Calculations on CuPt-ordered InGaP<sub>2</sub> (+3% (0001) biaxial strain) with MACE-MPA-0 (machine-learned potential) yield a strain energy E<sub>s</sub> of 17.32 meV atom⁻¹ and an average in-plane normal stress (+ tensile, − compressive) of 3.738 GPa.